Crystal	Case	Theory	Result
gaseous CdH2⁺	doublet, cation of: cadmium dihydride	ωB97X-D3(BJ)	Cd partial atomic charge (Hirshfeld) 0.80 e; Hirshfeld atomic charge of each H 0.10 e; Hirshfeld spin population on the Cd atom 0.18; Hirshfeld spin density on each hydrogen atom 0.41
gaseous CdCl2	name: cadmium dichloride	ωB97X-D3(BJ)	Cd partial atomic charge (Hirshfeld) 0.63 e; Hirshfeld atomic charge of each Cl -0.31 e
gaseous Cd(OH)⁺	singlet, cation of: hydroxocadmium	ωB97X-D3(BJ)	Cd partial atomic charge (Hirshfeld) 1.14 e; hydroxo ligand Hirshfeld charge q(OH) -0.14 e
gaseous CdS⁺	doublet, cation of: cadmium monosulfide	ωB97X-D3(BJ)	Cd partial atomic charge (Hirshfeld) 0.95 e; S partial atomic charge (Hirshfeld) 0.05 e; Hirshfeld spin population on the Cd atom 0.01; Hirshfeld spin population on the S atom 0.99
gaseous Cd(OH)2	name: dihydroxocadmium	ωB97X-D3(BJ)	Cd partial atomic charge (Hirshfeld) 0.66 e; sum of the O and H Hirshfeld charges in each hydroxo ligand -0.33 e